Simulation summary

crystal	space group	system	functional	result
layered perovskite Sr2MoO4	I4/mmm	on the lattice of Sr2SnO4	PBEsol	density of states within about 0.2 eV of the Fermi level 0.364 states/eV per atom; spin polarisation near the Fermi level 25.93 %
sodium arsenide (NaAs)	P4/mmm	-	PBEsol+D3(BJ)	density of states within about 0.2 eV of the Fermi level 0.265 states/eV per atom; mean Fermi velocity 12.15 10⁵ m/s; energy relative to the P212121 structure 51.24 meV/atom